NiRhPdAl (F$\bar{4}$3m) / r2SCAN / number of electrons in occupied 3d states per Ni atom 8.7 / occupied Ni 3d band centre relative to E$_F$ -1.78 eV / number of electrons in occupied 4d states per Rh atom 8.5 / occupied Rh 4d band centre relative to E$_F$ -2.64 eV / number of electrons in occupied 4d states per Pd atom 9.3 / occupied Pd 4d band centre relative to E$_F$ -3.68 eV
LuKCs2F6 (Fm-3m) / r2SCAN / number of electrons in occupied 5p states per Cs atom 5.9 / occupied Cs 5p band center relative to the valence band maximum -5.74 eV / number of electrons in occupied 3p states per K atom 6.0 / occupied K 3p band center relative to the valence band maximum -9.98 eV / number of electrons in occupied 5d states per Lu atom 1.1 / occupied Lu 5d band center relative to the valence band maximum -2.46 eV
CeZnSn (P6$_3$/mmc) / r2SCAN / number of electrons in occupied 5s states per Sn atom 1.4 / occupied Sn 5s band centre relative to E$_F$ -7.61 eV / number of electrons in occupied 5p states per Sn atom 3.4 / occupied Sn 5p band centre relative to E$_F$ -2.19 eV
C$_{16}$H$_{12}$CdN$_6$S$_4$ (P2$_1$/c) / r²SCAN+rVV10 / number of electrons in occupied 4d states per Cd atom 10 / occupied Cd 4d band center relative to the valence band maximum -6.96 eV / number of electrons in occupied 2p states per C atom 2.5 / occupied C 2p band center relative to the valence band maximum -5.19 eV / number of electrons in occupied 2p states per N atom 3.5 / occupied N 2p band center relative to the valence band maximum -4.18 eV
Ca$_2$RhAu (P4/mmm) / r2SCAN / number of electrons in occupied 4d states per Rh atom 9.0 / occupied Rh 4d band centre relative to E$_F$ -1.65 eV / number of electrons in occupied 5d states per Au atom 9.9 / occupied Au 5d band centre relative to E$_F$ -4.79 eV
HfZr$_{12}$Bi$_3$ (Pmmm) / r2SCAN / number of electrons in occupied 5d states per Hf atom 3.0 / occupied Hf 5d band centre relative to E$_F$ -1.11 eV / number of electrons in occupied 4d states per Zr atom 3.2 / occupied Zr 4d band centre relative to E$_F$ -1.33 eV / number of electrons in occupied 6s states per Bi atom 1.6 / occupied Bi 6s band centre relative to E$_F$ -11.79 eV
Ca$_3$WN$_3$ (Cmcm) / r2SCAN / number of electrons in occupied 5d states per W atom 4.2 / occupied W 5d band centre relative to E$_F$ -4.35 eV / number of electrons in occupied 2p states per N atom 4.5 / occupied N 2p band centre relative to E$_F$ -4.36 eV
CaMo6S8 (R-3) / r2SCAN / number of electrons in occupied 4d states per Mo atom 5.1 / occupied Mo 4d band centre relative to E$_F$ -2.62 eV / number of electrons in occupied 3p states per S atom 4.6 / occupied S 3p band centre relative to E$_F$ -3.73 eV
BiInSe3 (Cmc21) / r²SCAN+rVV10 / number of electrons in occupied 4p states per Se atom 4.5 / occupied Se 4p band center relative to the valence band maximum -2.22 eV
Ti$_6$NbIn (Pm$\bar{3}$) / r2SCAN / number of electrons in occupied 5p states per In atom 2.9 / occupied In 5p band centre relative to E$_F$ -2.41 eV
BaLa4In5 (P4/mmm) / r2SCAN / number of electrons in occupied 5p states per Ba atom 5.9 / occupied Ba 5p band centre relative to E$_F$ -14.14 eV / number of electrons in occupied 5d states per La atom 2.2 / occupied La 5d band centre relative to E$_F$ -1.80 eV / number of electrons in occupied 4f states per La atom 0.1 / occupied La 4f band centre relative to E$_F$ -0.98 eV
SrScGa$_2$Al$_2$ (P$\bar{3}$m1) / r2SCAN / number of electrons in occupied 3d states per Sc atom 1.9 / occupied Sc 3d band centre relative to E$_F$ -2.11 eV / number of electrons in occupied 4s states per Ga atom 1.1 / occupied Ga 4s band centre relative to E$_F$ -7.17 eV / number of electrons in occupied 4p states per Ga atom 2.6 / occupied Ga 4p band centre relative to E$_F$ -2.90 eV
Sc$_3$IrGa$_3$ (C2/m) / r2SCAN / number of electrons in occupied 3d states per Sc atom 1.7 / occupied Sc 3d band centre relative to E$_F$ -1.71 eV / number of electrons in occupied 5d states per Ir atom 8.1 / occupied Ir 5d band centre relative to E$_F$ -2.79 eV / number of electrons in occupied 4s states per Ga atom 1.2 / occupied Ga 4s band centre relative to E$_F$ -6.59 eV
ScZr$_6$In (P$\bar{6}$m2) / r2SCAN / number of electrons in occupied 3d states per Sc atom 1.7 / occupied Sc 3d band centre relative to E$_F$ -1.25 eV / number of electrons in occupied 4d states per Zr atom 3.1 / occupied Zr 4d band centre relative to E$_F$ -1.24 eV / number of electrons in occupied 5s states per In atom 1.1 / occupied In 5s band centre relative to E$_F$ -6.06 eV
Y$_2$Pt$_5$Ga$_4$ (Fmmm) / r2SCAN / number of electrons in occupied 4d states per Y atom 1.9 / occupied Y 4d band centre relative to E$_F$ -3.03 eV / number of electrons in occupied 5d states per Pt atom 8.9 / occupied Pt 5d band centre relative to E$_F$ -4.04 eV / number of electrons in occupied 4s states per Ga atom 1.2 / occupied Ga 4s band centre relative to E$_F$ -7.50 eV
monoclinic Co$_4$Al$_{13}$ (C2/m) / r2SCAN / number of electrons in occupied 3d states per Co atom 8.1 / occupied Co 3d band centre relative to E$_F$ -2.27 eV / number of electrons in occupied 3p states per Al atom 2.2 / occupied Al 3p band centre relative to E$_F$ -4.53 eV
La$_5$Sc$_4$Ge$_4$ (I4/m) / r2SCAN / number of electrons in occupied 5d states per La atom 2.2 / occupied La 5d band centre relative to E$_F$ -1.55 eV / number of electrons in occupied 4f states per La atom 0.1 / occupied La 4f band centre relative to E$_F$ -1.20 eV / number of electrons in occupied 3d states per Sc atom 1.7 / occupied Sc 3d band centre relative to E$_F$ -1.19 eV
PaScCd2O6 (R3) / r2SCAN / number of electrons in occupied 4d states per Cd atom 9.9 / occupied Cd 4d band center relative to the valence band maximum -6.41 eV / number of electrons in occupied 3d states per Sc atom 1.2 / occupied Sc 3d band center relative to the valence band maximum -2.36 eV / number of electrons in occupied 6d states per Pa atom 1.7 / occupied Pa 6d band center relative to the valence band maximum -3.05 eV
PtSnO$_4$ (C2/m) / r²SCAN+rVV10 / number of electrons in occupied 5d states per Pt atom 7.6 / occupied Pt 5d band center relative to the valence band maximum -3.36 eV / number of electrons in occupied 5s states per Sn atom 0.7 / occupied Sn 5s band center relative to the valence band maximum -6.54 eV / number of electrons in occupied 5p states per Sn atom 0.8 / occupied Sn 5p band center relative to the valence band maximum -4.62 eV
Ti4CNS2 (P-3m1) / r2SCAN / number of electrons in occupied 3d states per Ti atom 2.7 / occupied Ti 3d band centre relative to E$_F$ -3.20 eV / number of electrons in occupied 2p states per C atom 3.4 / occupied C 2p band centre relative to E$_F$ -3.76 eV / number of electrons in occupied 2p states per N atom 4.2 / occupied N 2p band centre relative to E$_F$ -5.71 eV
La$_2$Pd$_2$Pb (P4/mbm) / r2SCAN / number of electrons in occupied 5d states per La atom 2.0 / occupied La 5d band centre relative to E$_F$ -2.36 eV / number of electrons in occupied 4f states per La atom 0.2 / occupied La 4f band centre relative to E$_F$ -1.97 eV / number of electrons in occupied 4d states per Pd atom 9.2 / occupied Pd 4d band centre relative to E$_F$ -3.28 eV
Ba$_2$Sr$_2$Bi$_2$O (I4/mmm) / r²SCAN+rVV10 / number of electrons in occupied 2p states per O atom 5.4 / occupied O 2p band center relative to the valence band maximum -3.05 eV
La3Au4Ga4 (Immm) / r2SCAN / number of electrons in occupied 5d states per La atom 2.0 / occupied La 5d band centre relative to E$_F$ -2.46 eV / number of electrons in occupied 4f states per La atom 0.2 / occupied La 4f band centre relative to E$_F$ -1.79 eV / number of electrons in occupied 5d states per Au atom 9.5 / occupied Au 5d band centre relative to E$_F$ -5.14 eV
CoAuSe$_4$ (P2/m) / r2SCAN / number of electrons in occupied 3d states per Co atom 7.7 / occupied Co 3d band centre relative to E$_F$ -2.18 eV / number of electrons in occupied 5d states per Au atom 9.3 / occupied Au 5d band centre relative to E$_F$ -5.11 eV / number of electrons in occupied 4p states per Se atom 4.3 / occupied Se 4p band centre relative to E$_F$ -3.82 eV
Ag2InF6 (P21/c) / r2SCAN / number of electrons in occupied 4d states per Ag atom 9.6 / occupied Ag 4d band centre relative to E$_F$ -1.84 eV / number of electrons in occupied 5s states per In atom 0.4 / occupied In 5s band centre relative to E$_F$ -6.27 eV / number of electrons in occupied 5p states per In atom 0.5 / occupied In 5p band centre relative to E$_F$ -4.71 eV
stannic fluoride (P2$_1$/c) / r²SCAN+rVV10 / number of electrons in occupied 5s states per Sn atom 0.5 / occupied Sn 5s band center relative to the valence band maximum -5.88 eV / number of electrons in occupied 5p states per Sn atom 0.7 / occupied Sn 5p band center relative to the valence band maximum -3.55 eV / number of electrons in occupied 2p states per F atom 5.6 / occupied F 2p band center relative to the valence band maximum -1.82 eV
La4RuAg (C2/c) / r2SCAN / number of electrons in occupied 5d states per La atom 2.2 / occupied La 5d band centre relative to E$_F$ -1.49 eV / number of electrons in occupied 4f states per La atom 0.2 / occupied La 4f band centre relative to E$_F$ -1.76 eV / number of electrons in occupied 4d states per Ru atom 7.3 / occupied Ru 4d band centre relative to E$_F$ -2.43 eV
KV$_4$(P$_4$O$_{13}$)(PO$_4$)(P$_2$O$_7$) (P$\bar{1}$) / r²SCAN+U / number of electrons in occupied 2p states per O atom 5.0 / occupied O 2p band center relative to the valence band maximum -4.63 eV
BiCuGe$_2$S$_6$ (C2/c) / r2SCAN / number of electrons in occupied 6s states per Bi atom 2.0 / occupied Bi 6s band center relative to the valence band maximum -10.64 eV / number of electrons in occupied 6p states per Bi atom 2.1 / number of electrons in occupied 3d states per Cu atom 9.7 / occupied Cu 3d band center relative to the valence band maximum -1.44 eV / number of electrons in occupied 4s states per Ge atom 1.2
Y3Mg3Co (Fd-3m) / r2SCAN / number of electrons in occupied 4d states per Y atom 2.2 / occupied Y 4d band centre relative to E$_F$ -1.50 eV / number of electrons in occupied 3d states per Co atom 8.0 / occupied Co 3d band centre relative to E$_F$ -1.65 eV
MgCoMn$_3$O$_8$ (C2/m) / r²SCAN+U / number of electrons in occupied 3d states per Co atom 7.0 / occupied Co 3d band center relative to the valence band maximum -3.94 eV / number of electrons in occupied 3d states per Mn atom 4.8 / occupied Mn 3d band center relative to the valence band maximum -4.64 eV / number of electrons in occupied 2p states per O atom 5.0 / occupied O 2p band center relative to the valence band maximum -3.92 eV
IrZn$_2$Ga (P6$_3$/mmc) / r2SCAN / number of electrons in occupied 5d states per Ir atom 8.4 / occupied Ir 5d band centre relative to E$_F$ -2.90 eV / number of electrons in occupied 3d states per Zn atom 10 / occupied Zn 3d band centre relative to E$_F$ -7.32 eV / number of electrons in occupied 4s states per Ga atom 1.4 / occupied Ga 4s band centre relative to E$_F$ -7.11 eV